Calculated properties

According to RPBE//rev-vdW-DF2, the bond-breaking step Ir(CH2CHCH2)3* → Ir(CH2CHCH2)2(CH2CHCH)* + H* on oxygen-precovered iridium (111), 5.0 O nm⁻² (supercell area of 1.61 nm²) (remark: the barrier may be far too high, as the top wasn't joined to the reactant; the barrier may be too low, as DFT didn't follow the whole path; any barrier to entering the layer is left out; no saddle, as the path falls straight to the products) has an energy of the proposed path's top relative to the gas-phase reactant of 1.39 eV.

At the RPBE//rev-vdW-DF2 level, the reaction Ru(Me-amd)2(CO)2* → Ru(Me-amd)2(CO)* + CO* on Ru(10-15) precovered with 5.9 Si per nm² (1.69 nm² cell, Me-amd: N,N'-dimethylacetamidinate) (remark: no saddle, as the path falls straight to the products; the top lies below the separated reactants or products) shows an energy of the proposed path's top relative to the gas-phase reactant of -0.02 eV.

According to RPBE//rev-vdW-DF2, the SiH2I–I bond-breaking step SiH2I2* → SiH2I* + I* on Si-terminated CoSi2(111) with 6.3 CH2CHCH2 nm⁻² preadsorbed (supercell area of 1.12 nm²) (remark: the surface itself rearranges; the search may have missed a lower arrangement of the layer; a lower path may have been missed; no saddle, and the path may rise further; the top lies below the separated reactants or products) has an energy of the proposed path's top relative to the gas-phase reactant of 2.61 eV.

At the r2SCAN+rVV10//rev-vdW-DF2 level, the reaction RhF6* → RhF5* + F* on Rh(111) precovered with 9.9 O per nm² (1.01 nm² cell) (remark: the same calculation in rev-vdW-DF2 missed its lab check on clean surfaces' barriers; the barrier may be too high, as the path starts above the reactants' lowest state; the energy of spin polarization is rev-vdW-DF2's; the layer rearranges into a higher form than its reference, and a lower one may exist; the search may have missed a lower arrangement of the layer; any barrier to entering the layer is left out; no saddle was found on the path; the slab's lower magnetic state isn't used) shows an energy of the proposed path's top relative to the gas-phase reactant of -1.87 eV.

According to RPBE//rev-vdW-DF2, the reaction Si3H8* → SiH3SiH2SiH2* + H* on Si-terminated NbSi2(10-12) precovered with 6.5 Br per nm² (1.53 nm² cell) (remark: the surface itself rearranges; the layer rearranges into a higher form than its reference, and a lower one may exist; the barrier may be far too high, as the top wasn't joined to the reactant; getting through the layer probably has a higher barrier; no saddle, as the path falls straight to the products) has an energy of the proposed path's top relative to the gas-phase reactant of 1.35 eV.